Simulation summary

With TM, we obtain for Al$_4$NP$_2$As in Pmm2 a cell volume per atom of 17.6 Å³/atom.

With HSE06+D3(BJ), we obtain for Sc$_4$Se$_3$SCl$_4$ in Fmm2 ((001)-plane biaxial strain: +1%) a calculated lowest direct bandgap of 2.547 eV, a strain-induced change in total energy of 2.031 meV/atom and an average in-plane stress (σ$_{xx}$ + σ$_{yy}$)/2 (tensile > 0) of 1.373 GPa.